gaseous GaF3(OMe2) (name: (dimethyl ether)trifluorogallium) was studied in ωB97X-D3(BJ), where its distance from central Ga to ligand F equals 1.762 Å, its Ga–O distance equals 1.997 Å, its smallest ∠(F–Ga–F) equals 116 °, its θ_max(F–Ga–F) equals 120 °, its minimum bond angle θ(F–Ga–O) equals 98 ° and its max. bond angle F-Ga-O equals 100 °.